When InAl4P4As (R3m) (-1% uniaxial strain along [1-100]) is calculated with GFN1-xTB (tight binding), the cell volume per atom is 22 Å3/atom. When ordered AgIn$_{0.5}$Ga$_{0.5}$ (#123) is calculated with r2SCAN, the cell volume per atom is 19 Å3/atom.